Simulation summary

DFT (r2SCAN) run on orthorhombic ZrNb6Au in Amm2, on the lattice of TaNb6Au finished: average distance from each atom to its closest neighbor = 2.810 angstrom, mean Zr-site bond distance (CN = 14) = 3.067 angstrom